According to r2SCAN+rVV10, Ba5La3Sb6 [Pc] has a ΔE_f of -1.36 eV atom⁻¹.